Computed values

* Al$_3$InSbAs$_3$ in P3m1, on the lattice of GaAl3SbAs3: GW (G₀W₀@HSE06) computed electronic band gap 1.6 eV